{"compound": "W diffusion along the coincidence interface of Mo(110) with Ta-terminated WC-type TaN(0001)", "system": "matched at 15:14 surface cells, rotated by 0.4°, TaN strained by 1.4% and -0.7%", "method": "RPBE", "remark": "the same calculation in r2SCAN missed its lab check; an idealized interface", "E_m of the W–vacancy complex on Mo sites, ∥ [1̄11] [eV]": 1.66, "E_m of the W–vacancy complex on Mo sites, ∥ [11̄2] [eV]": 1.36}